First-principles data

SevenNet-0 (machine-learned potential) predicts that Mn5Al2 (R-3m) has a C44 of 47.48 GPa, a Hill-averaged Poisson ratio of 0.307, a polycrystalline P-wave velocity of 5.426 km s⁻¹, a speed of sound (shear waves, polycrystal) of 2.862 km s⁻¹ and a Debye temperature from elastic constants of 417.6 K. SevenNet-l3i5 (machine-learned potential) gives Sc4Co2NiZn (R-3m) a C44 of 36.17 GPa, a Hill-averaged Poisson ratio of 0.368, a polycrystalline P-wave velocity of 5.119 km s⁻¹, a speed of sound (shear waves, polycrystal) of 2.338 km s⁻¹ and a Debye temperature from elastic constants of 309.4 K. PET-OMAD-S (machine-learned potential) gives Ga2AlAs2Bi (P3m1) (on the lattice of Ga2AlAs2Sb) a C44 of 23.46 GPa, a Hill-averaged Poisson ratio of 0.317, a polycrystalline P-wave velocity of 4.062 km s⁻¹, a speed of sound (shear waves, polycrystal) of 2.103 km s⁻¹ and a Debye temperature from elastic constants of 240.6 K. PET-OMat-S (machine-learned potential) gives the Ca-Sc-Tl compound CaScTl6 (P4/mmm) a C44 of 14.83 GPa, a Hill-averaged Poisson ratio of 0.342, a polycrystalline P-wave velocity of 2.292 km s⁻¹, a speed of sound (shear waves, polycrystal) of 1.123 km s⁻¹ and a Debye temperature from elastic constants of 124.5 K.